DFT results

formula; symmetry; method; remark; magnetic moment [μB/atom]
PrRh6P4; P-6, No. 174; r2SCAN; 4f moments left out; 0.00